Simulation summary

| Formula | Symmetry | Theory | Density [g/cc] | Signed distance to the hull of all other phases (positive above) [meV atom⁻¹] | DOS at EF [per eV per atom] |
|---|---|---|---|---|---|
| SiTe | No. 63 | optB86b-vdW | 4.49 | 56 | 0.19 |